## gallium(III) arsenide, arsenic–tin complex (As_{Ga}–Sn_{Ga}), charge 0, spin 1/2, about Cs symmetry, nucleus: As with 4 Ga at 2.44 to 2.45 Å, 5.57 Å from the atom with the most spin, mean of 2 alike
r2SCAN on HSE06 geometries results
quadrupole coupling eQVzz/h of ⁷⁵As: -13.2 MHz
net spin on the atom (in its Voronoi cell): 0.014 electrons